MS1 run on P (space group Pa-3), at 6 GPa (remark: doubtful) finished: mean density of states in a window of roughly ±0.4 eV centred on E_F = 0.304 states/eV per atom
r2SCAN+D3(BJ) run on Nb2MoWSe8 (space group Pm) finished: mean density of states in a window of roughly ±0.4 eV centred on E_F = 0.377 states/eV per atom
r2SCAN+rVV10 run on Pd3InSn2Sb6 (space group R-3) finished: mean density of states in a window of roughly ±0.4 eV centred on E_F = 0.504 states/eV per atom
v2-sregTM run on TaCo3 (space group R-3m) finished: mean density of states in a window of roughly ±0.4 eV centred on E_F = 0.933 states/eV per atom
optB86b-vdW run on UTcC2 (space group Pnma), under +4.5% shear between [001] and [100] finished: mean density of states in a window of roughly ±0.4 eV centred on E_F = 1.228 states/eV per atom
r²SCAN run on MnAg6Pt2 (space group Immm), spins alternating (110) planes finished: mean density of states in a window of roughly ±0.4 eV centred on E_F = 0.276 states/eV per atom, largest single-site spin moment (m_max) = 4.238 Bohr magnetons
GGA-PBEsol run on Ti2Cr6C4AsP3 (space group Cm) finished: mean density of states in a window of roughly ±0.4 eV centred on E_F = 0.785 states/eV per atom, spin polarization near the Fermi level = 16.33 %, largest single-site spin moment (m_max) = 0.954 Bohr magnetons
GGA-PBEsol run on Zr2V4TaMoGe4 (space group I4mm) finished: mean density of states in a window of roughly ±0.4 eV centred on E_F = 0.566 states/eV per atom, G_VRH = 64.98 GPa, Hill Young's modulus E_H = 174.4 GPa, elastic stiffness coefficient c11 = 392.6 GPa, elastic stiffness coefficient c12 = 41.89 GPa, elastic stiffness coefficient c13 = 109.6 GPa